DFT results

With derived from PBE and from Eliashberg theory (on PBEsol's linear response), we obtain for cubic LiScRuSn (#216) a thermodynamic critical magnetic field at 0 K of 14 mT.